Simulation summary

[DFT (r2SCAN)] alpha-Mg2SiO4, uniaxial strain ∥ [100]: -1.6%: conduction-band effective mass = 0.43 m_e
[DFT (PBE)] Ga5AlPAs5 (P3m1), +0.5% uniaxial strain along [1-100]: conduction-band effective mass = 0.05 m_e
[DFT (PBE)] Ba2ZrTiO6 (P4mm), biaxial ε∥ = -2.4%, (001) plane (remark: doubtful): conduction-band effective mass = 0.71 m_e
[vdW-DF-cx] ZnSnO2 (P4mm): conduction-band effective mass = 0.50 m_e